Formula & Symmetry & System & Theory & ¹⁷O nuclear quadrupole coupling e²Qq/h [MHz] & Spin-up minus spin-down electron count in the atom's Voronoi cell [electrons] \\
\hline
monoclinic HfO₂ & P2₁/c, no. 14 & defect pair of a Zr atom occupying a Hf lattice site and a Nb atom occupying a Hf lattice site, charge -1, spin 1, about C1 symmetry, nucleus: O with 3 Hf at 2.13 to 2.21 Å and 1 Nb at 2.22 Å, 2.22 Å from the atom with the most spin & r2SCAN on HSE06 geometries & -0.70 & 0.063 \\
sapphire (Al₂O₃) & - & defect pair of an Y atom occupying an Al lattice site and a C atom occupying an O lattice site, charge 0, spin 1, about C1 symmetry, nucleus: O with 4 Al at 1.85 to 1.99 Å, 2.63 Å from the atom with the most spin & r2SCAN on HSE06 geometries & 2.38 & 0.052 \\
monoclinic ZrO₂ & - & Cr atom occupying a Zr lattice site, charge -2, spin 2, about C1 symmetry, nucleus: O with 1 Cr at 2.00 Å and 2 Zr at 2.00 to 2.10 Å, 2.0 Å from the atom with the most spin & r2SCAN on HSE06 geometries & -0.69 & 0.025 \\
HfZrO4 & Pc & N on O's site next to Y on Zr's site, polar orthorhombic phase, Hf and Zr in alternate (001) planes, charge +3, spin 1/2, on the O site with 1 Hf and 2 Zr at a mean 2.11 Å, about C1 symmetry, nucleus: O with 1 N at 1.35 Å, 1 Zr at 2.24 Å, 1 Hf at 2.30 Å and 1 Y at 2.45 Å, 1.35 Å from the atom with the most spin & r2SCAN on HSE06 geometries & -12.1 & 0.132 \\